Simulation summary

When the reaction CCH2CH2C* + O* → CCH2CHC* + OH* on the Ru(0001) surface is calculated with optB88-vdW//rev-vdW-DF2 (remark: the same calculation in rev-vdW-DF2 missed its lab check), the activation barrier from reactants adsorbed at infinite separation is 1.62 eV.
When the reaction MoO2(acac)2* + H* → MoO2(acac)* + Hacac* on Mo(110) precovered with 9.1 H per nm² (1.75 nm² cell, Hacac: acetylacetone (enol), acac: acetylacetonate) is calculated with optB88-vdW//rev-vdW-DF2 (remark: the same calculation in rev-vdW-DF2 missed its lab check on clean surfaces' barriers; the barrier may be too high, as the path starts above the reactants' lowest state; the barrier may be too low, as DFT didn't follow the whole path; a lower path may have been missed; DFT didn't follow the whole path), the activation barrier from reactants adsorbed at infinite separation is 2.25 eV.